1. (101) face of alpha-cristobalite (SiO₂) bearing 4.9 silicon-bonded CH₃ groups per square nanometer, N atom (in N2O; bonded to N and O) of reacted N2O (turned into CH3N2O (with CH3 from the slab, on Si)), adsorption density 0.61 nm⁻²: HSE06 ΔSCF on r2SCAN+rVV10 geometries (remark: not checked against measurements; other products may be lower; less sure, as electrons probably drifted into a level that the hole pulls down) core-level N 1s binding-energy shift (relative to N bonded to N and O in gaseous N2O) -5.52 eV